[r2SCAN-L] orthorhombic OScSe (space group Cmce, orthorhombic): calculated band gap = 0.0 eV
[DFT-HSE06] V6IrAu (space group Pm-3): volume = 14 Å³/atom
[DFT-r2SCAN] monoclinic CdMgSe2TeZn (space group C2, monoclinic): mean distance from Se to its 4 nearest neighbours = 2.572 Å, mean distance from Te to its 4 nearest neighbours = 2.748 Å
[DFT-r2SCAN] LaTeO3F (space group P-1), +1% uniaxial strain along [100]: lattice constant a = 4.676 Å, lattice constant b = 6.935 Å, lattice constant c = 7.412 Å, density = 4.676 g/cm³, mean distance to the nearest neighbour = 2.029 Å, shortest distance from Te to its first shell of neighbours = 1.847 Å
[DFT-PBEsol] trigonal Co4FeNi (space group P3m1, trigonal): lowest optical phonon at the zone centre (negative if imaginary) = 65.37 cm⁻¹
[BLYP] hexagonal Al3CuIn2Y3 (space group P-62m, hexagonal): volume = 23 Å³/atom
[optB88-vdW] Ir2Au (space group I4/mmm), on the lattice of Ir2Pt: density of states within about 0.2 eV of the Fermi level = 1.071 states/eV per atom, mean Fermi velocity = 3.843 10⁵ m/s
[DFT-HSE06] trigonal Ga2In2PSb3 (space group P3m1, trigonal), uniaxial strain ∥ [0001]: -0.8%: energy relative to the unstrained cell = 0.630 meV/atom, uniaxial stress, positive in tension = -0.832 GPa
[DFT-r2SCAN] IrSnTe4 (space group C2/m), +1.5% uniaxial strain along [001] (remark: without LO-TO splitting): highest zone-center phonon frequency = 165 cm-1
[DFT-r2SCAN] rhombohedral AlZn3 (space group R-3m, rhombohedral), (0001)-plane biaxial strain: +1.5% (remark: without LO-TO splitting): highest zone-center phonon frequency = 273 cm-1
[DFT-HSE06] Sr2LuWO6 (space group C2/m): volume = 14 Å³/atom
[HSE12s] rhombohedral Cd5SSe5Zn (space group R3, rhombohedral), (0001)-plane biaxial strain: +1%: volume = 28 Å³/atom
[DFT-PBEsol] W8NbMo (space group P-1), -4.5% biaxial strain in the (001) plane, other dimensions held: energy relative to the unstrained cell = 159.8 meV/atom, mean in-plane stress, positive in tension = -40.28 GPa
[PET-OMat-S (machine-learned potential)] Pb3Ge3Si2 (space group Pmm2): lowest optical phonon at the zone centre (negative if imaginary) = 14.05 cm⁻¹
[HSE06+D3(BJ)] trigonal S8TaV2W (space group P3m1, trigonal): density of states within about 0.4 eV of the Fermi level = 0.110 states/eV per atom, spin polarisation near the Fermi level = -22.70 %, largest spin moment on one atom = 1.048 μB
[DFT-r2SCAN] K2YBiSe4 (space group P2/m): mean electronic relative permittivity = 6.229, long-wavelength refractive index (mean over directions) = 2.496
[MACE-MPA-0 (machine-learned potential)] rhombohedral NOSc2 (space group R-3m, rhombohedral): bulk modulus = 169 GPa
[DFT (LDA)] orthorhombic AlGaIn2Sb4 (space group Amm2, orthorhombic) (remark: without LO-TO splitting): highest zone-center phonon frequency = 307 cm-1
[DFT-HSE06] tetragonal Ag4BaPd2 (space group I4/mmm, tetragonal): formation energy = -0.2 eV/atom
[GFN1-xTB (tight binding)] trigonal CGeSi (space group P3m1, trigonal), P = 6 GPa: density of states within about 0.2 eV of the Fermi level = 0.212 states/eV per atom
[LAK] GaAl3P3Sb (space group Amm2): hole mass (harmonic mean over directions) = 0.282 m_e
[DFT (LDA)] hexagonal Co5W (space group P-62m, hexagonal): net magnetic moment = 0.5 μB/atom
[SevenNet-l3i5 (machine-learned potential)] Zn5Cu4 (space group I4/mmm), at 16 GPa: volume = 12 Å³/atom
[MS-B86bl] tetragonal NbTa4 (space group I4/mmm, tetragonal), lattice parameters set to NbW4 values: density of states within about 0.2 eV of the Fermi level = 1.196 states/eV per atom
[DFT-HSE06] Al3As2Sb (space group I-4m2) (remark: doubtful): mean electron effective mass = 0.34 m_e
[BEEF-vdW] trigonal CsHKP (space group P3m1, trigonal) (remark: without LO-TO splitting): highest zone-center phonon frequency = 2139 cm-1
[r2SCAN+rVV10] BN (space group Fmm2): longest distance from B to its first shell of neighbours = 1.445 Å
[PET-OMAD-S (machine-learned potential)] rhombohedral Si9Sn7 (space group R3m, rhombohedral): lowest optical phonon at the zone centre (negative if imaginary) = 20.73 cm⁻¹
[r2SCAN+D3(BJ)-ATM+SOC] orthorhombic CdCuLa2 (space group Amm2, orthorhombic): formation energy = -0.2 eV/atom
[DFT-PBEsol] orthorhombic Ag7AuSb2Sn2 (space group Fmm2, orthorhombic): bulk modulus = 90 GPa
[SevenNet-l3i5 (machine-learned potential)] monoclinic AsCu3Se2Te2 (space group C2, monoclinic), [001] axis strained by +3%, remaining dimensions unchanged: energy relative to the unstrained cell = 4.800 meV/atom, uniaxial stress, positive in tension = 2.067 GPa
[r2SCAN+rVV10] orthorhombic AlNbO6Sn2 (space group Pmm2, orthorhombic) (remark: doubtful): hole mass (harmonic mean over directions) = 0.469 m_e